DFT results

formula & system & method & remark & initial-state Ti 2p binding-energy shift caused by the defect (one atom 2.1 Å from the defect's centre) [eV] & initial-state Ti 2p binding-energy shift caused by the defect (mean over 2 atoms 2.2 Å from the defect's centre, the 3rd highest in value of 3 sorts there) [eV] & initial-state Ti 2p binding-energy shift caused by the defect (mean over 2 atoms 2.2 Å from the defect's centre, the 2nd highest in value of 3 sorts there) [eV] & initial-state Ti 2p binding-energy shift caused by the defect (one atom 2.2 Å from the defect's centre, the highest in value of 3 sorts there) [eV] & initial-state N 1s binding-energy shift caused by the defect (mean over 2 atoms 2.9 Å from the defect's centre) [eV] & initial-state N 1s binding-energy shift caused by the defect (mean over 6 atoms 3.0 Å from the defect's centre) [eV] \\
\hline
m-ZrO$_{2}$(010) with TiN(001) top and bottom electrodes and 5.5 additional O atoms per nm² & N vacancy (4.3 Å into the electrode from the electrode's outer plane; nearest its centre are Ti at 2.1 Å, Ti at 2.2 Å and Ti at 2.2 Å) in a stack & PBEsol on r2SCAN geometries & atoms' shifts narrowly missed their lab check; one small model of the interface & -0.22 & -0.34 & -0.29 & -0.15 & 0.09 & 0.06 \\